Simulation summary

When Mn3Si [R-3m] is calculated with PET-OMat-S (machine-learned potential), the compression modulus is 106 GPa.
We ran BLYP on Zr3Ru2Sn3 [P-62m] and found that its DOS within ~0.4 eV of EF is 0.488 states/eV per atom.
When the (001) surface of Hf₆Fe₅Ni [Immm, #71] (19.8 Å film) is calculated with DFT (r2SCAN), the DOS within ~0.2 eV of EF is 0.692 states/eV per atom.
We ran BEEF-vdW on Al_Hg in a sheet of HgI₂ (1 in 8) (remark: doubtful) and found that its work function φ is 4.96 eV.